* glassy InGaZnO4, O atom (neighbours Ga at 1.81 Å (which has 4 O), Zn at 1.94 Å (4 O), Zn at 2.01 Å (3 O), Zn at 2.46 Å (5 O); 2.49 Å from the defect) at interstitial H (charge -1; as H on metal; nearest metals Zn at 1.7 Å, Zn at 1.8 Å, Ga at 3.0 Å, Ga at 3.0 Å and Zn at 3.2 Å): LAK on r2SCAN geometries (remark: such values missed their lab check; a learned potential made the glass; usually not the lowest form at this charge; the sign means little, as η is near 1) C_Q(¹⁷O) 2.94 MHz, ηQ 0.89
* amorphous In-Ga mixed oxide with a molar In-to-Ga ratio of 3:1, O atom (bonded to 4 In; 3.98 Å from the defect) at an O vacancy (charge +2; the missing O was bonded to 3 In; nearest metals In at 2.3 Å, In at 2.4 Å, In at 2.5 Å, In at 2.8 Å and Ga at 3.7 Å): r²SCAN (remark: such values missed their lab check; a learned potential made the glass) C_Q(¹⁷O) 3.07 MHz, ηQ 0.52